SevenNet-0 (machine-learned potential) gives IrCu5 in C2/m a lowest zone-center optical phonon frequency (negative if imaginary) of 71.82 cm-1.
PBE+U predicts that Ba2Fe7Cd3O14 in C2/m has a cell volume per atom of 14.2 Å3/atom.
GGA-PBEsol predicts that monoclinic ordered AlAs₀.₂₅Sb₀.₇₅ in Cm, No. 8 (+1.5% biaxial strain in the (010) plane) has a d_max from Al to its first coordination shell of 2.728 Å and a relative change in the (010) interplanar spacing of -0.915 %.
GGA-PBE predicts that trigonal ScGaAlN₃ in P3m1, No. 156 (+1.8% shear strain between [1-100] and [11-20]) has a computed energy band gap of 1.29 eV.
DFT-LDA predicts that Sc4InN5 in C2/m (+1.6% uniaxial strain along [001], other dimensions held) has a computed energy band gap of 0.61 eV.
r²SCAN+D3(BJ) predicts that GeSnS3Se in P3m1 (-3% biaxial strain in the (0001) plane) has an elastic strain energy of 22.76 meV per atom and a mean in-plane stress (negative in compression) of -5.646 GPa.
non-SCC DFTB (tight binding) predicts that orthorhombic SiC in Amm2, No. 38 (+2% biaxial strain in the (001) plane) has a lowest zone-center optical phonon frequency (negative if imaginary) of 243.2 cm-1.
GGA-PBEsol gives trigonal In₃NAsSb in P3m1, No. 156 (-0.8% biaxial strain in the (0001) plane) a relative change in the (0001) interplanar spacing of 0.517 %.
GGA-PBEsol gives trigonal ordered Mg₀.₅Zn₀.₅O in P3m1, No. 156 (-2% uniaxial strain along [0001]) an average transverse strain of 0.657 %.
DFT-LDA predicts that L10 NiCu (-2.4% biaxial strain in the (001) plane) has a lowest zone-center optical phonon frequency (negative if imaginary) of 189.1 cm-1.
GGA-PBEsol predicts that monoclinic KH₂PO₃S in Cm, No. 8 (+3% biaxial strain in the (100) plane) has a computed energy band gap of 4.52 eV.
GGA-PBE predicts that orthorhombic HfV₃N₄ in Cmmm, No. 65 (remark: doubtful: it includes the strain energy of another functional's geometry) has a ΔH_f of -1.33 eV per atom.
PBE+D3(BJ) gives monoclinic SnCO₄ in Cc, No. 9 (remark: doubtful: it includes the strain energy of another functional's geometry) a ΔH_f of -1.22 eV per atom.
r2SCAN meta-GGA predicts that monoclinic Sn₂ZrSiGe₄ in Pm, No. 6 has a ΔH_f of 0.17 eV per atom.
GGA-PBE predicts that monoclinic Ca₂FeSbO₆ in P2₁/m, No. 11 (+3% biaxial strain in the (100) plane) (remark: not the ground state; doubtful) has a density of states within about 0.4 eV of the Fermi energy of 0.165 states/eV per atom and a spin polarization near the Fermi level of -38.50 %.
r²SCANh predicts that KAgAlF5 in Pmmm (+3.38% shear strain between [001] and [100]) has a computed E_g (direct) of 4.892 eV.
r2SCAN meta-GGA predicts that orthorhombic GaSb₃SeTe₅ in Imm2, No. 44 (+2% uniaxial strain along [010]) has a density of states within about 0.2 eV of the Fermi energy of 0.445 states/eV per atom.
GGA-PBE gives trigonal InGaAl₄N₆ in P3m1, No. 156 a ΔH_f of -0.94 eV per atom.
HSE06@PBE gives scheelite-type AgReO₄ a computed energy band gap of 3.78 eV.
GGA-PBEsol gives rhombohedral Sc₂Pt₈InSb in R3m, No. 160 (at 3 GPa) a density of states within about 0.4 eV of the Fermi energy of 0.480 states/eV per atom.
GGA-PBE predicts that tetragonal Co₂ZrSi₂ in I4/mmm, No. 139 (+1.5% uniaxial strain along [001]) has a density of states within about 0.2 eV of the Fermi energy of 0.510 states/eV per atom, an elastic strain energy of 2.306 meV per atom and a uniaxial stress σ (positive in tension) of 3.835 GPa.
PET-MAD-S 1.6 (machine-learned potential) predicts that CsSnIBr2 in P4/mmm (-2% uniaxial strain along [110]) has a cell volume per atom of 41.9 Å3/atom.
MS2 predicts that hexagonal NbFeB in P6̄2m, No. 189 has a density of states within about 0.2 eV of the Fermi energy of 0.416 states/eV per atom and a spin polarization near the Fermi level of 65.28 %.
DFT-LDA gives NaO4I in I41/a (-2.4% uniaxial strain along [110]) a c-axis lattice parameter of 11.43 Å, a crystallographic density D_x of 4.668 g/cm3, an average nearest-neighbor distance of 1.877 Å, a min. I–1NN distance of 1.779 Å, a d_max from I to its first coordination shell of 1.785 Å and an average transverse strain of 0.725 %. When unstrained NaO4I (H0_4, tetragonal, I41/a) is measured, the density is 4.174 g/cm³. When unstrained NaO4I (scheelite type, I41/a) is measured, a = 5.32, c = 11.93 Å.
GGA-PBEsol predicts that InAlNSb in Cm has a cell volume per atom of 19.5 Å3/atom.
GGA-PBE gives half-Heusler HfNiSi (-2.25% biaxial strain in the (001) plane) a crystallographic density D_x of 9.370 g/cm3, an average nearest-neighbor distance of 2.482 Å, a min. Hf–1NN distance of 2.482 Å, a d_max from Hf to its first coordination shell of 2.482 Å and a relative change in the (001) interplanar spacing of 1.751 %.
PBE+SOC predicts that monoclinic ordered Si₀.₂₅Ge₀.₇₅ in Cm, No. 8 (remark: doubtful: it includes the strain energy of another functional's geometry) has a ΔH_f of 0.02 eV per atom.
GGA-PBEsol gives hexagonal Os in P6₃/mmc, No. 194 (-1% uniaxial strain along [11-20]) a c-axis lattice parameter of 4.320 Å, a crystallographic density D_x of 22.83 g/cm3, an average nearest-neighbor distance of 2.669 Å, a min. Os–1NN distance of 2.669 Å, a d_max from Os to its first coordination shell of 2.728 Å and an average transverse strain of 0.237 %. When unstrained Os (hcp, P63/mmc) is measured, a = 2.74, c = 4.32 Å (298 K). When unstrained Os (hexagonal, P63/mmc) is measured, the density is 22.5 g/cm³.
GGA-PBE gives monoclinic Sr₂ZrRuO₆ in C2/m, No. 12 an a-axis lattice constant of 9.898 Å, a lattice parameter b of 5.718 Å, a c-axis lattice parameter of 5.759 Å, a crystallographic density D_x of 5.792 g/cm3, an average nearest-neighbor distance of 2.125 Å and a lattice angle β of the conventional cell of 125.4 degrees.
GGA-PBE gives cubic ordered Ta₀.₅Nb₀.₅C in Fd3̄m, No. 227 a computed energy band gap of 0.00 eV.
revPBE gives monoclinic CoPd₂Ni in Cm, No. 8 a density of states within about 0.2 eV of the Fermi energy of 1.230 states/eV per atom, a mean Fermi velocity ⟨v_F⟩ of 2.505 10⁵ m/s, a spin polarization near the Fermi level of -78.10 % and a maximum spin magnetic moment on a single atom of 2.010 μ_B.
GGA-PBEsol gives hexagonal IrCu in P6₃/mmc, No. 194 (remark: doubtful) a density of states within about 0.2 eV of the Fermi energy of 1.228 states/eV per atom.